Computed values

When Cuᵢ diffusion in rutile tin dioxide (path: the lowest for long-range travel along one line, charge +2) is calculated with r2SCAN (remark: the supercell may bias an open shell's anisotropy; not checked against measurements), the diffusion barrier at -1.5% volume change under isotropic (hydrostatic) strain is 0.332 eV, the diffusion barrier at +1.5% volume change under isotropic (hydrostatic) strain is 0.302 eV, the activation energy for migration under -2% biaxial strain in the (001) plane is 0.357 eV, the activation energy for migration under +2% biaxial strain in the (001) plane is 0.276 eV, the migration energy at -1% strain under uniaxial stress along [100], most favorable orientation is 0.353 eV and the migration energy at +1% strain under uniaxial stress along [100], most favorable orientation is 0.344 eV.

When atomic molybdenum on the silicon-terminated (112) face of tetragonal MoSi₂ precovered with oxygen at 14.5 atoms/nm² (1.24 nm² surface supercell) is calculated with r2SCAN+rVV10//rev-vdW-DF2 (remark: the same calculation in rev-vdW-DF2 missed its lab check on clean surfaces; the surface itself rearranges; the layer rearranges into a higher form than its reference, and a lower one may exist; the layer has a lower arrangement that the search missed; may include a further rebuilding of the surface), the formation energy relative to Mo(s) is 0.34 eV and the E_ads − E_ads(clean surface), positive if weaker is -0.30 eV.

We ran transition-state theory on optB88-vdW//r2SCAN+rVV10 on the reaction BuPO3H2 → O2P(OH)Bu* + H* (by O-H scission; BuPO3H2 = butylphosphonic acid) on Cu2O(100) with 5.6 bridging OH per nm² (a model of copper's native oxide) (1.43 nm² cell, gas at 10 Pa) (remark: r2SCAN+rVV10 missed its lab check on sticking probabilities; a lower path may exist; with estimated vibrations) and found that its base-10 logarithm of the unimolecular rate constant from the adsorbed state in s⁻¹ at 250 °C is 7.8.

We ran r2SCAN on a Ga atom (bonded to 4 O; 3.32 Å from the defect) at an O vacancy holding one H (charge -1; as H on metal; the missing O was bonded to 1 In, 1 Ga and 1 Zn; nearest metals In at 2.2 Å, In at 2.6 Å, Ga at 3.3 Å, Zn at 3.6 Å and Ga at 3.8 Å) in amorphous InGaZnO_x (In/Ga/Zn molar ratio 2/1/1) (remark: not checked against measurements; a learned potential made the glass; it may ionize in a larger cell; metals trap two of the electrons, and in HSE06 such forms are almost never as stable as charge +1; includes a lasting rearrangement of the glass; without the cell's charged background, about 0.2 eV higher per unit of positive charge; with the core hole its sign may differ) and found that its initial-state contribution to the Ga 1s binding energy shift from the average over Ga atoms in the defect-free film is -0.16 eV and its initial-state Ga 1s core-level binding energy shift relative to the same atom in the defect-free structure is -0.35 eV.

When a Si dangling bond (backed by three N) with Sb in place of the Si near the interface of SiO2 on Si3N4 (2.0 Å into the amorphous Si3N4 from interface 1) is calculated with TASK (remark: one site in one model; shallow levels aren't counted; the defect moves or rebonds away from this site), the stable charge state at the VBM of amorphous Si₃N₄ is 0.00 e and the equilibrium charge state at E_F = E_C in a-Si₃N₄ is -2 e.

We ran PBEsol on wurtzite GaN doped with 25% Sc on the cation sites ((0001) epitaxial film, -2% biaxial strain, alloy modeled by one Ga₃₆Sc₁₂N₄₈ SQS) (remark: not checked against measurements) and found that its open-circuit longitudinal sound velocity along the c axis is 7.51 km/s.

When CH3C adsorbed on Al/Ni-terminated NiAl(110) is calculated with rev-vdW-DF2, the nearest surface Ni distance from adsorbate C is 1.95 Å, the nearest surface Al distance from adsorbate C is 2.14 Å, the C-C bond length of the adsorbed species is 1.54 Å and the internal C-H bond length of the adsorbate is 1.10 Å.

We ran harmonic transition-state theory on rev-vdW-DF2 on AlF₂I(a) → AlFI(a) + F(a) on CoAl(110)-Al/Co (remark: this method missed its lab check on barriers) and found that its log10 of the reaction probability per incident gas molecule at 300 °C is 0.0.

We ran ωB97M-V//ωB97X-D3(BJ) on the gas-phase dissociation SiMe2(NHMe)⁻ → SiMe2 + NHMe⁻ (remark: not checked against measurements) and found that its D(0 K) is 3.47 eV.

When the gas-phase dissociative ionization e⁻ + PH(iPr) → PH⁺ + iPr + 2 e⁻ is calculated with ωB97M-V//ωB97X-D3(BJ) (remark: not checked against measurements), the 0 K thermochemical threshold energy is 12.65 eV.

We ran HSE06 on r2SCAN+rVV10 geometries on the P42/nmc tetragonal modification of ZrO₂ (pinned to the (111) surface mesh of the polar phase at -2% biaxial strain, own lowest-energy film orientation) (remark: not checked against measurements) and found that its offset of the highest occupied level from that of the polar Pca2_1 film, aligned at the anions is -0.13 eV and its conduction band edge relative to that of the polar Pca21 film, with levels aligned at the anions is 0.00 eV.

When the O-site N dopant in a-Ga₂O₃ (on a threefold-coordinated O site with Ga neighbors at 1.83, 1.91 and 1.92 Å in the pristine host) is calculated with HISS (remark: a learned potential made the glass; not checked against measurements, and a related check on crystals missed; one site in one model), the energy change on filling the oxygen vacancy from ½N₂ (charge 0 before and -1 after, Fermi level at the conduction band edge, negative if favourable) is -1.87 eV and the energy change on filling the oxygen vacancy from ½N₂ (charge +2 before and -1 after, Fermi level at the conduction band edge, negative if favourable) is -4.15 eV.

We ran LAK on r2SCAN geometries on an O atom (bonded to 2 Ga and 1 Zn; 2.67 Å from the defect) at interstitial H (charge +1; as a hydroxyl; nearest metals In at 2.6 Å, In at 2.6 Å, Ga at 2.8 Å, Zn at 3.4 Å and In at 3.5 Å) in underdense amorphous InGaZnO₄ of density 4.75 g/cm³ (remark: such values missed their lab check; a learned potential made the glass) and found that its ¹⁷O C_Q is 4.83 MHz.

We ran r2SCAN+rVV10 on the reaction Hf(NMe2)4 → C8H23HfN4* + H* (by C-H scission; Hf(NMe2)4 = tetrakis(dimethylamido)hafnium) at a full inhibitor layer of acetic acid (bound by AcOH → C2H3O2* + ½ H2; 6.7 per nm²) on bare Cu(111) (1.48 nm² cell) (remark: the inhibitors move aside, over an unknown barrier) and found that its Bader charge on the reacting C atom in the transition state is 0.52 e and its Bader charge on the reacting H atom in the transition state is -0.15 e.

We ran PBEsol ΔSCF on r2SCAN+rVV10 geometries on a C atom (in C2H5O; bonded to 2 H, O and C) of reacted MeCHO (turned into C2H5O (with H from the slab, on Si)) on Si(100)-(2×1), with one H on each dimer atom (coverage 0.85 per nm²) (remark: other products may be lower) and found that its C 1s core-level binding energy (CLBE, from the surface's pre-adsorption vacuum level, aligned to one measured peak) is 290.83 eV.

When the gas-phase dissociation Zr(MeCp)Me(OMe) → Zr(MeCp)(OMe) + CH3 is calculated with ωB97M-V//ωB97X-D3(BJ) (remark: not checked against measurements), the bond cleavage energy at 0 K is 3.09 eV.

We ran r2SCAN+rVV10 on w-AlP with a 180° domain wall on (31-40) (kinked IDB*, kink spacing 3½ cells, migrating by kink motion, -3% biaxial strain perpendicular to the polar axis) and found that its mean Al bond length inside a domain is 2.334 Å, its mean Al bond length at the domain wall is 2.324 Å and its average bond distance around Al in the transition state of domain-wall migration is 2.321 Å.

When the (011) zirconium disilicide surface [#63] (outer planes as cut: Si/Si/Zr/Si2 at depths of 0.0/0.4/0.6/1.1 Å, axes: 3.7 × 14.8 × 3.7 Å) is calculated with rev-vdW-DF2 (remark: not checked against measurements; the surface reconstructs far from this termination), the workfunction is 4.5 eV. As measured, ZrSi2 (Cmcm) has a work function of 3.8 eV (298 K).

We ran r2SCAN+rVV10 on the reaction Si-H + HBr → Si-Br + H2 of one molecule with one Si-H bond in hydrogenated a-SiCN containing 39 atom % H (Si₃₆N₂₂C₂₈H₅₄ supercell) (at one 1.49 Å bond picked for a low product, with the attacked Si bonded to 1 H and 3 N, and the leaving H to 1 Si, at the transition state) (remark: the glass is a bond-switching model; other bonds change too) and found that its imaginary frequency ω_i of the unstable mode in an otherwise rigid glass is 280 cm⁻¹, its d(Si–H) between the attacked and leaving atoms is 2.32 Å, its distance of the molecule's bromine atom from the attacked silicon atom is 3.92 Å, its d(Br_molecule–H_transferred) is 2.19 Å and its internuclear distance r between the leaving and transferred H atoms is 0.77 Å.

When a 5-layer stack of BN in Ab Ca Ac Ba Ab stacking (site order: bottom to top, uppercase = anion) is calculated with rev-vdW-DF2 with spin-orbit coupling (remark: not checked against measurements), the mean on-site electrostatic potential of layer 2 with respect to that of layer 1 (layers labeled from the bottom) is -105.1 mV, the mean on-site electrostatic potential of layer 3 with respect to that of layer 2 (layers labeled from the bottom) is -5.2 mV, the mean on-site electrostatic potential of layer 4 with respect to that of layer 3 (layers labeled from the bottom) is -138.0 mV and the mean on-site electrostatic potential of layer 5 with respect to that of layer 4 (layers labeled from the bottom) is -30.8 mV.

We ran PBE0-D3(BJ)//ωB97X-D3(BJ) on gaseous PhPO3H2 (name: phenylphosphonic acid) and found that its vertical ionization energy is 9.47 eV.

We ran rev-vdW-DF2 on the reaction SiCl4* → SiCl3* + Cl* on Si-terminated HfSi(210) (axes b < c < a) (remark: the saddle is mainly another motion than the bond's breaking) and found that its Si–Cl distance in the transition state, breaking bond is 2.08 Å, its ν_imag of the transition state (magnitude, slab frozen) is 86 cm⁻¹, its q_Bader(ads) at the TS is -0.36 e and its zero-point energy contribution to the forward activation barrier is -0.02 eV.

When the gas-phase ion-pair formation e⁻ + Cu(thd) → Cu⁺ + thd⁻ + e⁻ (thd: 2,2,6,6-tetramethyl-3,5-heptanedionato) is calculated with PBE0-D3(BJ)//ωB97X-D3(BJ) (remark: not checked against measurements), the 0 K thermochemical threshold energy is 8.50 eV.

We ran rev-vdW-DF2 on r2SCAN+rVV10 geometries on the reaction Si-O + NH3 → Si-NH2 + H-O of one molecule with one Si-O bond in Si₃₆F₈O₆₈ model of FSG (SiOF) containing 7 atom % F (representative scissile bond of 1.62 Å, attacked Si center 4-fold coordinated by O, departing O 2-fold by Si with a bond angle of 150°) (remark: barely checked against measurements; the glass is a bond-switching model; probably about 0.2 eV too low, to judge by coupled cluster on molecules) and found that its E_TS (vs. free gas + empty glass) is 1.40 eV and its transition-state energy above the molecule's lowest state beside the bond is 1.72 eV.

We ran rev-vdW-DF2 on RuH2(PF3)3 adsorbed on Ru(0001) (remark: some starts fell apart, so it may be short-lived) and found that its net Bader charge of the adsorbate is -0.51 e, its work-function difference between the surface with and without the adsorbate, one adsorbate per 1.59 nm² is 0.12 eV and its wavenumber of the stiffest harmonic adsorbate mode is 967 cm⁻¹.

We ran r2SCAN on a Ga atom (neighbours O at 1.85, 1.88, 1.90, 2.00 and 2.25 Å; nearest metal Zn at 2.88 Å; 3.88 Å from the defect) at an O vacancy (charge +1; the missing O was bonded to 3 Ga; nearest metals Ga at 1.7 Å, Ga at 1.9 Å, Ga at 2.2 Å, Ga at 3.4 Å and Ga at 3.5 Å) in amorphous InGaZnO_x (In/Ga/Zn molar ratio 1/3/2) (remark: not checked against measurements; a learned potential made the glass; this method's Ga and In couplings were 30 to 70% too small in two measured radicals; the isotropic part lacks core polarization; this form is never the stable one in HSE06) and found that its Fermi contact term of the ⁶⁹Ga nucleus is 18.7 MHz, its ⁶⁹Ga principal hyperfine coupling (smallest in magnitude) is 17.9 MHz, its gallium-69 principal hyperfine parameter A of intermediate magnitude is 18.2 MHz and its ⁶⁹Ga hyperfine tensor eigenvalue of greatest magnitude is 20.0 MHz.

When the gas-phase dissociative electron attachment e⁻ + SrMe2 → SrMe⁻ + CH3 is calculated with PBE0-D3(BJ)//ωB97X-D3(BJ) (remark: not checked against measurements), the 0 K thermochemical threshold energy is 1.05 eV.

When Pt adatom on free-standing 1L 1H-MoTe₂ with one top-face Te atom exchanged for O is calculated with RPBE on r2SCAN+rVV10 geometries (remark: not checked against measurements; a trap on the path costs more to leave; from below, a trap on the path costs more to leave), the E_a for penetration of the sheet from above, from the landing site is 0.19 eV and the out-of-plane diffusion barrier across the sheet from the bottom side, from the landing site is 0.74 eV.

When gaseous HfI(NMe2)2⁻ (singlet, anion of: bis(dimethylamido)iodohafnium) is calculated with B2GP-PLYP-D3(BJ)//ωB97X-D3(BJ), the triplet energy relative to the singlet (without ZPE) is 0.62 eV.

When an isolated Hf atom on suspended single-layer h-BN containing a hexavacancy whose 6 edge atoms are each passivated by one H is calculated with r2SCAN+rVV10 (remark: this method missed its lab check), the energy at the penetration transition state, referenced to the free atom is -0.90 eV, the transition-state energy for passing through the sheet, relative to bulk Hf is 5.79 eV and the energy difference between the penetration transition state and an adatom on the pristine sheet, positive if the transition state is higher is -0.03 eV.

When the Y self-interstitial in Al2 Y1 [#227] is calculated with PBEsol (remark: not checked against measurements; its lowest form is Y on Al's site plus Al interstitial), the effective formation energy at 300 °C and exact stoichiometry is 4.60 eV and the association energy for Y on Al's site and Al interstitial (positive = bound) is 0.78 eV.

We ran r2SCAN on Ti-substituted HfO₂ with the tetragonal P42/nmc structure and an Ti cation fraction of 12.5% (lattice-matched to the polar phase's (111) plane under -2% biaxial strain, own minimum-energy orientation, cation disorder from a single Hf₂₈Ti₄O₆₄ SQS) (remark: not checked against measurements; the tetragonal cell is distorted, and is tetragonal only on average) and found that its theoretical band gap (counting any defect levels) is 3.6 eV.